Computed values

## O vacancy near the interface of amorphous HfO₂ on monolayer WSe₂, layer: amorphous HfO₂, distance from interface 2: 2.0 Å, bonded atoms: 3 Hf
HSE06+D3(BJ) results
remark: one site in one model; one charge is only metastable; the defect moves or rebonds away from this site; this method missed its lab check
transition level above valence band of monolayer WSe2 (+1/0): -0.31 eV
transition level below conduction band of monolayer WSe2 (+1/0): 2.06 eV
transition level above valence band of amorphous HfO2 (+1/0): 1.98 eV
transition level below conduction band of amorphous HfO2 (+1/0): 3.57 eV

## non-bridging O bonded to one Al near the a-Al₂O₃/1L WSe₂ interface, distance from interface 2 into the amorphous Al₂O₃: 1.2 Å
r2SCAN+rVV10 results
remark: one site in one model; one charge is only metastable; the defect moves or rebonds away from this site; not converged with the cell's size; the same calculation in HSE06 missed its lab check
transition level above valence band of monolayer WSe2 (+1/-1): -1.36 eV